MnPt3O6 (Cmmm) | DFT-LDA (remark: not the ground state; doubtful: the moment doesn't fit the electron count, so bands are partly filled on this k-mesh) | highest spin moment of any atom 4.396 Bohr magnetons
Sn4GeSi7 (P1), Al(Sn) center (site 2 of 4), 1 out of 12 | DFT-LDA (remark: doubtful: it includes the strain energy of another functional's geometry) | substitution energy -0.13 eV
Ag15In4Bi (P4/mmm), V(Ag)^{×} center (site 3 of 6), supercell size: 40 atoms, reference: pure elements | OFR2 (remark: doubtful: it includes the strain energy of another functional's geometry) | formation energy 0.68 eV
NbMoS4, sheet, +4% in-plane biaxial strain | rev-vdW-DF2 | D(E) averaged from about 0.4 eV below to about 0.4 eV above E_F 0.512 states/eV per atom
GaAlBi2 (R3m), (11-20) surface plane, 6.7 Å thick film | DFT-LDA | calculated E_g 0.00 eV
Fe11Si5 (Pm-3m) | HSE12 | D(E) averaged from about 0.4 eV below to about 0.4 eV above E_F 0.247 states/eV per atom | spin polarisation in the vicinity of the Fermi level -20.36 % | highest spin moment of any atom 3.198 Bohr magnetons
SrCoGe2 (R-3m) | r2SCAN+rVV10 | D(E) averaged from about 0.4 eV below to about 0.4 eV above E_F 0.524 states/eV per atom | spin polarisation in the vicinity of the Fermi level -42.49 % | highest spin moment of any atom 1.030 Bohr magnetons
Ti4NbMo3C4 (R3m), V(C)^{×} center (next to 2 Mo, 1 Nb and 3 Ti), 24 atoms/cell | r2SCAN+SOC | D(E) averaged from about 0.4 eV below to about 0.4 eV above E_F 0.714 states/eV per atom
W2Mo2S3Te5 (P3m1), Sb substituting for S (site 3 of 3), 1 in 12 | r2SCAN+rVV10 | unit cell dimension a 3.412 Å | lattice parameter c 27.09 Å | average of the 3 shortest interatomic distances from the doping site 2.723 Å | volumetric strain based on volume per atom 0.862 %
KCuCl2, (11-20) film, film thickness ~10 Å, plane indexed on the ordered lattice, Rb replacing the outermost K atoms | hybrid DFT (HSE06) | calculated E_g 4.71 eV
Tl2SnO3 (Pnma) | DFT (r2SCAN) | unit cell dimension a 10.27 Å | unit-cell parameter b 3.247 Å | lattice parameter c 12.61 Å
BaPb3Ti2Nb2O12 (I4mm) | DFT (PBEsol) | enthalpy of formation -2.50 eV/atom
K3CrH6 (Fm-3m), V(K)^{×} center (6-fold site), supercell size: 40 atoms, reference: pure elements | DFT (r2SCAN) | formation energy 2.76 eV
LaGe2NbO8 (I-4) | TM | calculated max. energy gap near E_F 2.703 eV | calculated ε(lowest unoccupied) − ε(highest occupied) 2.703 eV
Zr2PbC MAX phase | hybrid DFT (HSE06) | D(E) averaged from about 0.2 eV below to about 0.2 eV above E_F 0.350 states/eV per atom
PtSbSe (P3m1), (11-20) surface plane, 7.8 Å thick film | r2SCAN+SOC | D(E) averaged from about 0.2 eV below to about 0.2 eV above E_F 0.294 states/eV per atom
WCoPt2 (I4/mmm) | hybrid DFT (HSE06) | D(E) averaged from about 0.2 eV below to about 0.2 eV above E_F 0.466 states/eV per atom | spin polarisation in the vicinity of the Fermi level -21.75 % | highest spin moment of any atom 2.300 Bohr magnetons
Zr2CuSi4 (Cmcm) | r2SCAN+D3(BJ)-ATM | enthalpy of formation -0.63 eV/atom
Li2ZnSi (P-3m1), Al(Zn) center, 1 out of 18 | PET-MAD-S 1.6 (machine-learned potential) | substitution energy 0.20 eV
Hf2C (R-3m), (11-20) surface plane, 8.2 Å thick film | DFT (r2SCAN) | calculated E_g 0.00 eV
SrRuSi3 (I4mm), As(Si) center (4-fold site), 1 out of 27 | AM05 (remark: doubtful: it includes the strain energy of another functional's geometry) | substitution energy -0.10 eV
ScCo4Zn (F-43m), Al substituting for Zn, 1 in 4 | DFT (r2SCAN) | unit cell dimension a 6.766 Å | average of the 16 shortest interatomic distances from the doping site 2.833 Å | volumetric strain based on volume per atom 0.101 %
Cd5STe4 (Cm) | hybrid DFT (HSE06) | unit cell dimension a 15.07 Å | unit-cell parameter b 4.546 Å | lattice parameter c 11.13 Å | ρ 5.539 g/cm^3 | mean nearest-neighbor separation 2.727 Å | cell angle beta (conventional cell) 119.7 deg
NbMo8 (I4/mmm), (110) surface plane, 20.0 Å thick film | MGGAC | work function Φ 4.66 eV